Computed values

MgSc2Pd3 [P4/mmm] (+3.6% [110] uniaxial strain, lateral dimensions fixed) was studied in PET-OMat-S (machine-learned potential), where its energy relative to the unstrained cell equals 10.35 meV/atom and its uniaxial stress, positive in tension equals 5.034 GPa. Within DFT (PBEsol), YSc2InN4 [P4/mmm] (+2% biaxial strain in the (001) plane, other dimensions held) is found to have an energy relative to the unstrained cell of 12.73 meV/atom and a mean in-plane stress, positive in tension of 8.037 GPa.